Computed values

formula  space group  system  functional  magnetization M [μB per atom]  measured
iron monosilicide  P2_13  in the unit cell of RuSi  DFT-PBEsol  0.51  unstrained FeSi (phase not stated): saturation moment per atom 0.1 μB (5 K, disordered alloy, per Fe atom, magnetisation measurements)
Fe2PtNi9  P4/mmm  +4.5% biaxial strain in the (100) plane  PW91  0.94  -
FeMnBr4  -  two-dimensional structure, in the unit cell of MnFeCl4  DFT-PBE  1.50  -
TiTaO4  P-4m2  at 4 GPa  DFT-PBEsol  0.15  -
PbRuO3  Pm-3m  -  DFT-PBEsol  0.24  -
Cr3MoO8  Cmmm  at a pressure of 1.5 GPa  DFT-PBE  0.67  -
Pt6FeSi  P4/mmm  -  RPBE  0.00  -
rutile iron difluoride  -  uniaxial [100] strain of +2%  MS2  0.00  FeF2 (amorphous): saturation moment per atom 1.3 μB (film, approximate; saturated at high field, below 21 K, magnetization)
Mn2SiTeO7  Cm  -1.6% (001) biaxial strain  DFT-PBEsol  0.73  -
VZnCuO4  P4_122  -  DFT-r2SCAN  0.15  -
Sb2TiAlO6  Pmm2  at a pressure of 7.5 GPa  DFT-PBEsol  0.06  -
NiPtCo  Imm2  uniaxial [100] strain of -0.75%  DFT (LDA)  0.90  -